Compound & Space group & System & Theory & Remark & Result \\
\hline
Au$_2$TeO$_6$ & P2$_1$/c, #14 & - & r²SCAN+D4 & - & average volume per atom 12 Å³ per atom \\
wurtz-stannite Li$_2$CdGeO$_4$ & - & - & HSE & - & magnetic moment 0.0 Bohr magnetons per atom \\
Sn$_7$Ge$_{15}$IrO$_{44}$(PO$_4$) & P1, #1 & - & r²SCANh & - & ΔE$_f$ -1.7 eV per atom \\
Pr$_2$ZnO$_4$ & P4$_2$/ncm, #138 & - & HSEsol & - & ρ$_{calc}$ 7.29 g/cm³; energy above the lowest-energy combination of other phases 64 meV per atom \\
GaSiAsO$_6$ & P312, #149 & - & HSE & - & calculated band gap E$_g$ 4.6 eV \\
SrSn$_3$Sb$_4$ & Pnma, #62 & - & r²SCAN+rVV10 & - & rigidity modulus 22 GPa; E 55 GPa \\
SnV2I6 & P-3m1 & - & r²SCAN+rVV10 & - & ρ$_{calc}$ 5.23 g/cm³; energy above the lowest-energy combination of other phases 21 meV per atom; cohesive energy of the solid 3.17 eV per atom \\
Pd$_7$B$_4$ (100) surface & P2$_1$/c, #14 & slab: large & r²SCAN & - & adsorption energy of CO calculated with the r²SCAN functional -1.24 eV \\
NaBa4B3N6 & Im-3m & - & GGA-PBEsol & - & ΔE$_f$ -1.0 eV per atom \\
Ac$_4$Al$_3$CrO$_{12}$ & P4/mmm, #123 & - & r²SCAN & - & largest site-resolved magnetic moment 2.31 μB; saturation magnetization 0.00 T; energy of the lowest non-ferromagnetic order relative to the ferromagnetic state -60 meV per magnetic atom \\
GeMo$_2$O$_6$ & Pbcn, #60 & - & r²SCAN & - & B$_0$ 251 GPa \\
Ag$_{13}$Zn$_2$ (1-11) surface & P-1, #2 & - & r²SCAN & - & surface energy σ 0.9 J m⁻² \\
BaSr$_2$Cu$_2$Cd$_2$P$_4$ & P-3, #147 & - & HSE & - & ΔE$_f$ -0.8 eV per atom \\
CaThSi2 & C2/c & - & r²SCAN & - & ΔE$_f$ -0.6 eV per atom \\
BaRu$_2$Ga$_6$ & I4/mmm, #139 & - & r²SCAN & - & average volume per atom 18 Å³ per atom \\
Ba$_2$OsO$_6$ & Fm-3m, #225 & - & r²SCAN & - & B$_0$ 64 GPa \\
LiTiIO$_6$ & R-3, #148 & - & HSE & - & calculated band gap E$_g$ 4.0 eV \\
Pt$_8$Al (100) surface & C2/m, #12 & - & r²SCAN & - & WF 5.5 eV \\
Hf$_2$PdN (111) surface & P4/nmm, #129 & - & r²SCAN & - & surface energy σ 1.6 J m⁻² \\
Tl$_3$InTiGeO$_{10}$ & Pm, #6 & - & r²SCAN & no self-trapped carrier was found & electron self-trapping energy 0.00 eV \\
Rh$_5$Ge$_3$ & Pbam, #55 & - & r²SCAN & - & ΔE$_f$ -0.5 eV per atom \\
Fe$_{15}$Pd$_{44}$C & P4/m, #83 & - & r²SCAN & - & ΔE$_f$ -0.1 eV per atom \\
TlYW$_2$O$_8$ & I-4, #82 & - & r²SCAN & - & ρ$_{calc}$ 7.62 g/cm³; energy above the lowest-energy combination of other phases 111 meV per atom; cohesive energy of the solid 6.20 eV per atom \\
Ti$_{12}$Si$_{17}$As$_7$ & Amm2, #38 & - & r²SCAN & - & ρ$_{calc}$ 4.83 g/cm³; energy above the lowest-energy combination of other phases 41 meV per atom; cohesive energy of the solid 4.92 eV per atom; DOS at E$_F$ 0.25 per eV per atom \\